{"formula": "a-Ta₂O₅ slab with 4.7 surface OH per nm²", "case": "reaction O-H* + MoO2Br2 → O-MoOBr2(OH)*, 1.27 nm² cell", "xc": "optB88-vdW//r2SCAN+rVV10", "remark": "not checked against measurements; one patch of a glass that a learned potential made; other bonds change too; the slab has a lower form", "reaction energy before product desorption, relative to the separated reactants, with the surface annealed [eV]": -1.50}
{"formula": "otherwise H-covered Si(111)", "case": "reaction SiH3CH3(g) → SiH2CH3* + H* (dissociative adsorption) at two neighbouring top atoms (bare Si and bare Si), 1.15 nm² cell", "xc": "r2SCAN+rVV10", "d(Si–Si) at the TS (bond formed) [Å]": 3.31, "R(H-Si) in the transition-state geometry, new bond [Å]": 1.77, "d(Si–H) at the TS (bond cleaved) [Å]": 1.62, "νi(TS), lower bound [cm^-1]": 64}
{"formula": "beta-Si₃N₄", "case": "pair made of H in an interstitial position and H in an interstitial position, charge -1, spin 1/2, about Cs symmetry, nucleus: Si with 4 N at 1.71 to 1.74 Å, 5.58 Å from the atom with the most spin", "xc": "hybrid DFT (HSE06)", "remark": "this charge is never the stable one", "spin-up minus spin-down electron count in the atom's Voronoi cell [electrons]": 0.003, "spin-up minus spin-down s occupation in the atom's PAW sphere [electrons]": 0.001, "net p-electron spin within the atom's projector augmented-wave sphere [electrons]": 0.001}
{"formula": "W", "sg": "Im3̄m, No. 229", "case": "under a constant hydrostatic pressure of 4 GPa, in tension along [111], other stresses relaxed, stress and strain counted from the hydrostatic state", "xc": "DFT (r2SCAN)", "interatomic distance for the most elongated W–W neighbor pair under 0% tensile strain [Å]": 2.732, "interatomic distance for the most elongated W–W neighbor pair under 1% tensile strain [Å]": 2.759, "interatomic distance for the most elongated W–W neighbor pair under 2.5% tensile strain [Å]": 2.800, "interatomic distance for the most elongated W–W neighbor pair under 5% tensile strain [Å]": 2.868, "interatomic distance for the most elongated W–W neighbor pair under 7.5% tensile strain [Å]": 2.937, "interatomic distance for the most elongated W–W neighbor pair under 10% tensile strain [Å]": 3.005}
{"formula": "gas-phase dissociative electron attachment e⁻ + Mo(NtBu)(OH) → Mo(NtBu)⁻ + OH", "xc": "r2SCAN-D4//ωB97X-D3(BJ)", "remark": "not checked against measurements", "0 K thermochemical limit for the reaction [eV]": 4.38}
{"formula": "gaseous Ge(NMe2)3(OH)", "xc": "PBE0-D3(BJ)", "r_min(Ge–N), centre to ligand [Å]": 1.812, "maximum Ge-N distance between the central atom and its ligands [Å]": 1.829, "central-atom-to-ligand Ge-O distance [Å]": 1.780, "IAO partial charge of the central Ge atom [e]": 1.40, "net atomic charge of the central germanium atom by Bader partitioning [e]": 2.27}
{"formula": "amorphous SiO2 with 4.1 OH per nm²", "case": "bis(ethylcyclopentadienyl)ruthenium adsorbed on a full inhibitor layer of (3-aminopropyl)triethoxysilane (bound by APTES + H* → SiC7H18NO2* + C2H6O; 1.4 per nm²), less one molecule per cell,, 1.45 nm² cell", "xc": "HSE06-D3(BJ)//r2SCAN+rVV10", "remark": "not checked against measurements; one patch of a glass that a learned potential made; the slab has a lower form", "non-dissociative adsorption energy (negative if bound) [eV]": -1.23}
{"formula": "CH₂CH₂I adsorbed on Mo(110) with a precoverage of 2.7 CH₂CHCH₂ nm⁻²", "case": "1.12 nm² cell", "xc": "rev-vdW-DF2", "shortest adsorbate-to-substrate C–Mo bond distance [Å]": 2.30, "shortest adsorbate-to-substrate H–Mo bond distance [Å]": 2.06, "d_max(C-H) within the adsorbate [Å]": 1.15, "d(C–C) in the adsorbate [Å]": 1.49, "internal C-I bond length of the adsorbate [Å]": 2.29}
{"formula": "two-atom system of uncharged He and Tc in free space", "case": "lowest electronic state found, spin-unrestricted", "xc": "scalar-relativistic r2SCAN", "⟨S²⟩(R = 2.2 Å)": 8.76, "⟨S²⟩(R = 2.4 Å)": 8.76, "⟨S²⟩(R = 2.6 Å)": 8.76}
{"formula": "Langmuir–Hinshelwood step ScCl* + H* → Sc* + HCl* on the Al/Sc-terminated (111) face of Al₃Sc", "xc": "harmonic transition-state theory on rev-vdW-DF2", "remark": "this method missed its lab check on barriers; no saddle, and the path may rise further", "log10 of the forward rate constant in site⁻¹ s⁻¹ at 200 °C and unit coverages": -16.6, "log10 of the forward rate constant in site⁻¹ s⁻¹ at 300 °C and unit coverages": -11.2, "log10 of the forward rate constant in site⁻¹ s⁻¹ at 400 °C and unit coverages": -7.3, "log10 of the site-normalized backward rate constant in s⁻¹ at unit coverages, 300 °C": 11.7}
{"formula": "amorphous In-Ga-Zn oxide (In:Ga:Zn = 1:1:4)", "case": "12 Ga atoms, defect-free, quenched sample 2", "xc": "LAK on r2SCAN geometries", "remark": "such values missed their lab check; a learned potential made the glass", "⁷¹Ga C_Q magnitude averaged over all sites [MHz]": 15.2, "mean absolute ⁷¹Ga quadrupolar coupling constant C_Q over the 11 sites coordinated by 4 O atoms [MHz]": 15.0}
{"formula": "Cu2O", "sg": "Pn-3m", "case": "Ca on Cu's site", "xc": "hybrid DFT (HSE06)", "remark": "a further charge may be stable; this method missed its lab check", "max. stable charge state q [e]": 1, "lowest charge state that is stable [e]": 0.00}
{"formula": "bare Ir(111) surface", "case": "surface Ir atom (bonded to 9 Ir, and to Cl of the adsorbate; 0.1 Å above the adsorbate-free surface's top heavy atom; one of 2 alike) beside intact adsorbed AlCl3, coverage 0.98 per nm²", "xc": "r2SCAN on r2SCAN+rVV10 geometries", "net Bader charge of the iridium atom in the ground state [e]": 0.05, "Ir Bader charge (core-hole state, incl. hole charge) [e]": -0.10}
{"formula": "gaseous IrCl3(NH2)", "case": "name: amidotrichloroiridium", "xc": "B2GP-PLYP-D3(BJ)//ωB97X-D3(BJ)", "remark": "spin-contaminated", "electronic energy of the quartet relative to the doublet [eV]": 0.08}
{"formula": "two-atom system of uncharged Al and Te in free space", "case": "lowest electronic state found, the interaction energy over the bare nuclei's repulsion", "xc": "scalar-relativistic r2SCAN", "remark": "not checked against measurements", "Coulomb screening factor for atoms 0.5 Å apart": 0.0656, "Coulomb screening factor for atoms 0.6 Å apart": 0.0465, "Coulomb screening factor for atoms 0.7 Å apart": 0.0335, "Coulomb screening factor for atoms 0.8 Å apart": 0.0235, "Coulomb screening factor for atoms 0.9 Å apart": 0.0164, "Coulomb screening factor for atoms 1 Å apart": 0.0117}
{"formula": "low-k organosilicate glass (SiCOH) with a 2:3 CH3:Si ratio (Si₂₇C₁₈O₄₅H₅₄ supercell)", "case": "reaction Si-O + H2O → Si-OH + H-O of one molecule with one Si-O bond, at one 1.64 Å bond picked for a low product, with the attacked Si bonded to 3 O and 1 C, and the leaving O to 2 Si at an angle of 140° to the bond, at the transition state", "xc": "r2SCAN+rVV10", "remark": "the glass is a bond-switching model", "ν_imag (rest of the glass frozen) [cm^-1]": 453, "Si–O distance for the scissile bond (attacked to departing atom) [Å]": 1.90, "distance between the attacked Si and the O of the molecule [Å]": 1.86, "distance d(O–H) between the molecule's O and the H being transferred [Å]": 1.34, "r(leaving O···transferred H) [Å]": 1.09}
{"formula": "monoclinic HfO₂", "case": "pair made of a C substitutional on O and a Ti substitutional on Hf, in its lowest form at each charge", "xc": "hybrid DFT (HSE06)", "remark": "not checked against measurements", "strain derivative of the defect formation energy, dE_f/dε, for biaxial tension in the (001) plane, q = +4, EF at the VBM [meV/%]": 76, "slope of defect formation energy vs. tensile strain, uniaxial stress along [100], charge +4, Fermi level at the valence band edge [meV/%]": 39}
{"formula": "HfO₂ (polar orthorhombic, No. 29) doped with Ga and Ta on 12.5% and 12.5% of the cation sites respectively", "case": "stress-free, one quasi-random Hf24Ga4Ta4O64 cell, lowest unconstrained path found for polarization reversal in 32 formula units", "xc": "DFT (PBEsol)", "remark": "not checked against measurements; the saddle is unconfirmed", "energy barrier for polarization reversal [meV per formula unit]": 13.4}
{"formula": "SiO* dissociation to O* + Si* over Si-terminated NiSi₂(111)", "xc": "harmonic transition-state theory on rev-vdW-DF2", "remark": "this method missed its lab check on barriers", "log10 of the forward rate constant in s⁻¹ at 200 °C": -3.6, "log10 of the forward rate constant in s⁻¹ at 300 °C": -0.6, "log10 of the forward rate constant in s⁻¹ at 400 °C": 1.5, "log10 of the site-normalized backward rate constant in s⁻¹ at unit coverages, 300 °C": 7.9, "base-10 logarithm of the reactive sticking coefficient at 300 °C": 0.0}
{"formula": "wurtzite Al₀.₇₅Sc₀.₂₅N containing 16.7 at.% gallium relative to total cations", "case": "(0001) film at -1% biaxial strain, one quasi-random Al28Sc12Ga8N48 cell, single domain", "xc": "DFT (r2SCAN)", "remark": "not checked against measurements", "elastic constant C11 [GPa]": 335, "elastic constant C12 [GPa]": 153, "elastic constant C13 [GPa]": 127, "elastic constant C33 [GPa]": 286, "elastic constant C44 [GPa]": 94}
{"formula": "gaseous GeOCl", "case": "name: chlorooxogermanium", "xc": "CCSD(T)//ωB97X-D3(BJ)", "remark": "not checked against measurements", "first vertical ionization energy [eV]": 10.48, "adiabatic ionisation potential (AIP) [eV]": 9.35, "EA_vert [eV]": 3.17, "electron affinity E(optimized neutral) − E(optimized anion) [eV]": 3.57, "vertical photodetachment energy of the anion [eV]": 3.95}
{"formula": "monoclinic (P21/c) Hf0.5Zr0.5O2 with Mn on 6.25% of the cation sites and compensating vacancies on 3.12% of the O sites", "case": "stress-free, one quasi-random Hf15Zr15Mn2O62 cell", "xc": "DFT (LDA)", "remark": "not checked against measurements", "calculated energy gap (counting any defect levels) [eV]": 1.10}
{"formula": "amorphous In-Ga-O with In:Ga = 1:5", "case": "Ga atom (bonded to 4 O and 1 H; to 4 O without the defect; 1.83 Å from the defect) at interstitial H (charge -1; as H on metal; nearest metals Ga at 1.7 Å, Ga at 1.8 Å, Ga at 2.3 Å, Ga at 2.8 Å and In at 3.3 Å)", "xc": "LAK on r2SCAN geometries", "remark": "such values missed their lab check; a learned potential made the glass; usually not the lowest form at this charge", "⁷¹Ga quadrupolar coupling constant C_Q [MHz]": -18.6}
{"formula": "bare W(110) versus amorphous Si3N4 with 4.3 NH2 and 4.3 NH per nm²", "case": "initial uptake of Mo(CO)6 after the inhibitor acetic acid (100 Pa; a layer with a one-molecule gap in each cell wherever it stays), precursor at 10 Pa", "xc": "transition-state theory on rev-vdW-DF2//r2SCAN+rVV10 (no better than guessing on published processes)", "remark": "this method missed its lab check on sticking probabilities; first steps on ideal surfaces, not a film's selectivity; one patch of a glass that a learned potential made; the slab has a lower form; this approach missed its lab check on selectivity; uptake on W(110) may be too low", "decadic logarithm of the uptake rate ratio r(W(110))/r(Si₃N₄) at 150 °C": -14.7, "decadic logarithm of the uptake rate ratio r(W(110))/r(Si₃N₄) at 250 °C": -12.5, "decadic logarithm of the uptake rate ratio r(W(110))/r(Si₃N₄) at 350 °C": -10.9}
{"formula": "amorphous InGaZnO₄ cooled from the melt at 3 K/ps", "case": "O atom (bonded to 1 In, 1 Ga and 1 Zn; to 2 In and 1 Ga without the defect; 2.01 Å from the defect) at an O vacancy holding one H (charge +1; as H on metal; the missing O was bonded to 2 In and 1 Zn; nearest metals Zn at 2.1 Å, In at 2.1 Å, In at 2.1 Å, Ga at 3.0 Å and Zn at 3.5 Å)", "xc": "HSE06 on r2SCAN geometries", "remark": "such values missed their lab check; a learned potential made the glass", "oxygen-17 quadrupolar coupling C_Q [MHz]": 2.85}
{"formula": "the reaction SiBrN(CH3)2* → N(CH3)2* + SiBr* on Si-terminated tetragonal MoSi2(112)", "xc": "rev-vdW-DF2", "remark": "this method missed its lab check", "forward activation barrier from the adsorbed reactant [eV]": 0.09}
{"formula": "GaN", "case": "Ca substitutional on Ga, charge -1, no free-carrier scattering, 1e20 defects/cm³, averaged over directions", "xc": "HSE06 (partly with r2SCAN force constants) + T-matrix and Boltzmann transport", "remark": "the same calculation in r2SCAN missed its lab check on dopants that give free carriers; the defect's scattering is probably a little low", "LTC at room temperature with a 20 nm boundary MFP [W/(m·K)]": 18.1, "LTC at room temperature with a 100 nm boundary MFP [W/(m·K)]": 42.8, "LTC at room temperature with a 1000 nm boundary MFP [W/(m·K)]": 81.1}
{"formula": "Al(C2H5)3 adsorbed on Al-terminated θ-CuAl2(001) precovered with 1.1 dmap per nm²", "case": "1.83 nm² cell, dmap: 1-dimethylamino-2-propoxide", "xc": "rev-vdW-DF2", "remark": "it may split as it lands", "ΔWF on adsorption [eV]": 0.27, "upper end of the adsorbate's harmonic vibrational spectrum [cm^-1]": 2999}
{"formula": "isolated slab with 8 metal-atom layers built from bulk ferroelectric Pca21 ZrO₂ in the (110) orientation", "case": "polar axis c, with 5 H2O taken up on each face per 37 Å² cell", "xc": "r2SCAN on r2SCAN+rVV10 geometries", "remark": "the same calculation in r2SCAN+rVV10 missed its lab check", "surface energy (mean of both faces, relative to the crystal and free H2O at 0 K) [J m-2]": -0.89, "ΔE_ads per H₂O vs. the bare slab (exothermic if negative) [eV]": -1.182}
{"formula": "4H-SiC", "case": "pair made of a N substitutional on C and H in an interstitial position, 4H polytype, charge 0, Cs symmetry, local vibrational mode: the highest of 4", "xc": "HSE06 at r2SCAN's lattice", "harmonic wavenumber [cm^-1]": 1741}
{"formula": "InN", "sg": "P6₃mc, No. 186", "case": "intrinsic I1 fault on the (0001) plane", "xc": "PBEsol on r2SCAN geometries", "fault-induced potential step ΔV (electron potential energy), crossing towards the cation face [eV]": -0.085}
{"formula": "the gas-phase dissociative ionization e⁻ + Zn(NEtMe) → Zn⁺ + NEtMe + 2 e⁻", "xc": "B2GP-PLYP-D3(BJ)//ωB97X-D3(BJ)", "remark": "not checked against measurements", "0 K thermochemical limit for the reaction [eV]": 9.73}